According to r2SCAN+rVV10, a randomly mixed alloy of V<sub>x</sub>Ti<sub>1−x</sub>Te<sub>2</sub> (x = 0.762) (#12) has an E<sub>f</sub> of -0.5 eV per atom.
At the r2SCAN+rVV10 level, a randomly mixed alloy of Ge<sub>x</sub>In<sub>1−x</sub>Te (x = 0.233) (#225) shows an E<sub>f</sub> of -0.3 eV per atom.
At the r2SCAN+rVV10 level, SrFeB (#129) shows an E<sub>f</sub> of -0.1 eV per atom.
At the r²SCAN level, a random alloy of Zr2Si0.25Ni0.75 (I4/mcm) shows an E<sub>f</sub> of -0.4 eV per atom.